DFT results

cubic SiC (space group F-43m), under [210] uniaxial tensile stress by r²SCAN → true tensile stress (at 1% tensile strain) 4.24 GPa, true tensile stress (at 2.5% tensile strain) 10.5 GPa, true tensile stress (at 5% tensile strain) 20.4 GPa, true tensile stress (at 7.5% tensile strain) 29.6 GPa, true tensile stress (at 10% tensile strain) 37.7 GPa, true tensile stress (at 12.5% tensile strain) 44.6 GPa
amorphous ternary oxide containing gallium and zinc in a mole ratio of 1 to 5, O atom (bonded to 3 Zn at 1.91 to 1.95 Å), pristine structure from quench run 7 by HSE06 on r2SCAN geometries (remark: such values missed their lab check; a learned potential made the glass) → quadrupole coupling C_Q of ¹⁷O 2.67 MHz
Cl occupying the oxygen site in underdense a-InGaZnO4 (ρ = 5.24 g cm⁻³), mean value over the sites by DD-PBE0 (remark: a learned potential made the glass; not checked against measurements; some of its traps are shallow in r2SCAN, and may ionise in a larger cell) → transition level below conduction band (+1/-1) -0.04 eV
hydroxylated α-Al2O3(0001), with 15.3 bridging OH per nm², reaction O-H* + O-Al(NMe2)2* → (O)2Al(NMe2)* + HNMe2 (later ligand exchange; following O-H* + Al(NMe2)3 → O-Al(NMe2)2* + HNMe2; the grafted Al is bonded to one O and one OH of the surface), 1.37 nm² cell by transition-state theory on rev-vdW-DF2//r2SCAN+rVV10 (remark: r2SCAN+rVV10 missed its lab check on barriers; the products lie above the transition state) → log10 of the rate constant of crossing the barrier in s⁻¹ (from the start of the path, 100 °C) 9.2, log10 of the rate constant of crossing the barrier in s⁻¹ (from the start of the path, 200 °C) 9.9, log10 of the rate constant of crossing the barrier in s⁻¹ (from the start of the path, 300 °C) 10.3, log10 of the rate constant of crossing the barrier in s⁻¹ (from the start of the path, 400 °C) 10.6
bixbyite In2O3, nearest-neighbor Si_In–Si_In pair, charge +2, C1 symmetry, local vibrational mode: the 2nd highest of 8 found about its light atoms, mainly a stretch of O-Si by r²SCAN (remark: further local modes may be missing) → share of the mode's kinetic energy (on an O 1.67 Å from the defect's Si) 0.40, share of the mode's kinetic energy (on the defect's Si with the longer distance to its nearest O) 0.33, share of the mode's kinetic energy (on an O 1.66 Å from the defect's Si) 0.09, share of the mode's kinetic energy (on the defect's Si with the shorter distance to its nearest O) 0.06, share of the mode's kinetic energy (on an O 1.68 Å from the defect's Si) 0.05, share of the mode's kinetic energy (on an O 1.71 Å from the defect's Si) 0.03
a-SiO2 (1.4 free OH nm⁻²), etch step (*O)3SiF + H2O(g) → (*O)2SiF(OH) + *OH (H2O breaking the Si-O back bond), 1.45 nm² slab cell, reaction at the Si with starting bonds of 1.58 Å to F and 1.63, 1.63 and 1.65 Å to O, of which the 1.65 Å one is cleaved by r2SCAN+rVV10 (remark: one patch of a glass that a learned potential made; one site of one small amorphous model; the surface is metastable, as it has a lower form; charges from the smooth valence density) → total Bader charge of the atoms that came from the gas (at the transition state) -0.05 e, total Bader charge of the atoms that came from the gas (with the products adsorbed) -0.12 e
AlN, nearest-neighbor B_Al–Sc_Al pair, charge +1, spin 1/2, about Cs symmetry, nucleus: Al with 4 N at 1.86 to 1.89 Å, 1.89 Å from the atom with the most spin, mean of 2 alike by DD-PBE0 on HSE06 geometries → quadrupole coupling eQVzz/h of ²⁷Al -4.34 MHz, net spin on the atom (in its Voronoi cell) 0.000 electrons
the gas-phase ligand exchange Mo(CH2CHCH2)4 + SiH2Cl2 → Mo(CH2CHCH2)3Cl + SiH2ClCH2CHCH2 by transition-state theory with Eckart tunneling on ωB97M-V//ωB97X-D3(BJ) (remark: not checked against measurements; part of the path wasn't followed, so the barrier may be higher) → log10 of the reaction probability per collision (100 °C, high-pressure limit) -21.0, log10 of the reaction probability per collision (200 °C, high-pressure limit) -17.7, log10 of the reaction probability per collision (300 °C, high-pressure limit) -15.5, log10 of the reaction probability per collision (400 °C, high-pressure limit) -13.9
beta-Si3N4 (space group P63/m), As_N defect, defect in charge state -2 on the 6h N site, As in off-site relaxation, free carriers not counted as phonon scatterers, 1×10²⁰ cm⁻³, directional average by PBEsol (partly with r2SCAN force constants) + T-matrix and Boltzmann transport (remark: the same calculation in r2SCAN missed its lab check on dopants that give free carriers; the defect's scattering is probably a little low; may not be converged in the phonon mesh; this method makes the pure crystal's conductivity far too high) → lattice thermal conductivity at 300 K (with only the defect's force-constant change) 71.1 W/(m K)
gaseous AsMe2(NEt2)⁺, doublet, cation of: (diethylamino)dimethylarsine by ωB97X-D3(BJ) → As-C distance (center to ligand) 1.930 Å, As-N distance 1.820 Å, C-As-C angle 104 degrees, C-As-N angle 103 degrees
hexagonal La2O3 (space group P-3m1), nearest-neighbor Hf_La–Sr_La pair, charge +1, spin 1/2, about C1 symmetry, nucleus: O with 1 O at 2.42 Å and 5 La at 2.66 to 2.81 Å, with the most spin by HSE06 (remark: a lower, rearranged state exists) → principal ¹⁷O hyperfine value (smallest in size) 52.5 MHz, principal ¹⁷O hyperfine value (middle in size) 53.5 MHz, principal ¹⁷O hyperfine value (largest in size) -280 MHz, core-polarization part of the isotropic ¹⁷O hyperfine coupling 96.9 MHz
aqueous [Fe(CH2N5)(OH)(H2O)4], octahedral, quintet, ligand bound by 1 ring N; ligand, in any protonation state: 5-aminotetrazolate by B3LYP-D4/C-PCM with no outer waters → highest harmonic wavenumber 3836 cm-1